Within r2SCAN+rVV10, an unsupported (001) nanosheet comprising 6 cationic layers of t-Hf0.5Zr0.5O2 (P42/nmc) (indexed with a = 3.6 Å, b = 3.6 Å, c = 5.2 Å, alternating Hf/Zr layers, coverage of 1 HF per 26 Å² surface cell on each side) (remark: not checked against measurements; the film left that phase as it relaxed, and what it became depends on the search; sensitive to the arrangement of H) is found to have a mean bond length of OH with 2 nearest-neighbour cations at the face of higher vacuum energy of 2.15 Å and an average net Bader charge of OH with 2 cation neighbors at the higher-vacuum-level surface of -0.68 e.

SiMe3(OMe) adsorbed on Si(111), with one H on each top Si atom (undissociated, 0.87 molecules/nm²) was studied in rev-vdW-DF2//r2SCAN+rVV10 (remark: not checked against measurements), where its adsorption energy (negative if bound) equals -0.32 eV.